Simulation summary

Formula  Space group  System  Method  Remark  Result
tetragonal Ag1 Sc2 Zn1  P4/mmm  -  PET-MAD-S 1.6 (machine-learned potential)  -  frequency of the lowest Γ-point optical mode (negative values denote imaginary frequencies) 103.6 cm^-1
CsCl-type CoSi  Pm-3m  -  HSE12s  -  atomic volume 10.5 Å³/atom
tetragonal N1 Nb1 O2 Pb1  I4cm  -  PBEsol  -  Debye temperature Θ_D from the average sound velocity 385.7 K
tetragonal As2 Cs1 Mg4 P1  P4/mmm  -  LDA  -  frequency of the lowest Γ-point optical mode (negative values denote imaginary frequencies) 46.78 cm^-1
orthorhombic Pt1 Rh1  Pmmn  -  r2SCAN  -  formation enthalpy -0.02 eV atom⁻¹
trigonal Cd1 F6 Rb1 Y1  P312  -  SevenNet-0 (machine-learned potential)  -  elastic tensor component C44 9.67 GPa; Poisson's ratio (Voigt–Reuss–Hill average) 0.307; polycrystalline longitudinal sound velocity 3.230 km/s; transverse wave speed c_T in a polycrystalline solid 1.706 km/s; Debye temperature Θ_D from the average sound velocity 204.9 K
rhombohedral Hf2 Pt1 V3  R-3m  +1.5% uniaxial strain along [0001]  HSE06  -  computed energy gap 0.00 eV
tetragonal Co2 Sr1 Zr1  P4/mmm  -  HSE06  doubtful  formation enthalpy -0.05 eV atom⁻¹
monoclinic Al2 Ca1 O4  P2_1/m  +2.4% uniaxial strain along [100]  r2SCAN-L  -  energy difference ΔE with respect to the unstrained lattice 6.689 meV/atom; uniaxial stress σ (positive in tension) 8.986 GPa
CaPt5  P6/mmm  -  PBEsol  -  D(E) averaged from about 0.2 eV below to about 0.2 eV above E_F 0.601 states/eV per atom
tetragonal Mg2 Te5 Zn3  I-4m2  -  PBEsol  without LO-TO splitting  highest Γ-point phonon frequency 300 cm^-1
rhombohedral Fe1 Na1 O6 Pb2  R3  -  r2SCAN  -  maximum local spin moment 2.274 μB
cubic Al1 Cu4 Zr1  F-43m  -  PBEsol  -  formation enthalpy -0.21 eV atom⁻¹
B11 TiAg  -  +2.4% shear strain between [100] and [001]  HSE06  without LO-TO splitting  highest Γ-point phonon frequency 318 cm^-1
trigonal As6 Ga5 In1  P3m1  -  GFN1-xTB (tight binding)  -  atomic volume 24.2 Å³/atom
tetragonal Al5 Ir4 Ti1  P4/mmm  -  PBEsol  without LO-TO splitting  highest Γ-point phonon frequency 444 cm^-1
rhombohedral Mg1 O1 Sc2  R-3m  -  r2SCAN  -  ρλ figure of merit for basal-plane transport 16.35 10⁻¹⁶ Ω m²; product of resistivity and electron mean free path along the c direction 21.03 10⁻¹⁶ Ω m²
orthorhombic Cu1 Y1 Zn1  Cmcm  -  LDA  -  D(E) averaged from about 0.2 eV below to about 0.2 eV above E_F 0.653 states/eV per atom
orthorhombic Hg3 Mg1 S3 Te1  Pmn2_1  on the lattice of CdHg3S3Te  PET-OMat-S+D3(BJ) (machine-learned potential)  -  frequency of the lowest Γ-point optical mode (negative values denote imaginary frequencies) 15.43 cm^-1
trigonal In3 Pd2  P-3m1  -1.6% biaxial strain in the (0001) plane  PBEsol  -  D(E) averaged from about 0.2 eV below to about 0.2 eV above E_F 0.279 states/eV per atom
InGa3P3Sb  P3m1  -0.8% biaxial strain in the (11-20) plane  PET-OMat-S (machine-learned potential)  without LO-TO splitting  highest Γ-point phonon frequency 354 cm^-1
tetragonal B1 K1 S4 Si1  I-4  -  HSE06  -  computed minimum direct band gap 4.705 eV
RbCdYBr3Cl3  P1  -  PET-MAD-S 1.6 (machine-learned potential)  -  formation enthalpy -2.04 eV atom⁻¹
monoclinic Al2 Br1 I1  C2/m  -  rVV10  -  formation enthalpy -0.65 eV atom⁻¹